Computed values

Calculations on the P21/c monoclinic phase of HfO₂ with Sr dopants at 6.25% of cation sites and charge-neutralizing O vacancies at 3.12% of sites (clamped to the polar phase's (111) plane at 0% biaxial strain, in its own lowest orientation, one quasi-random Hf30Sr2O62 cell) with r2SCAN (remark: not checked against measurements; the monoclinic phase is strongly distorted) yield an energy relative to the polar Pca21 film of 21.7 meV per formula unit.
With PBEsol, we obtain for HfO₂:Sc (Pca2₁, 12.5% cation-site substitution, 3.12% of O sites vacant for charge balance) (clamped to the polar phase's (001) plane at -2% biaxial strain, in its own lowest orientation, one quasi-random Hf28Sc4O62 cell) (remark: not checked against measurements) an energy relative to the polar Pca21 film of -23.7 meV per formula unit.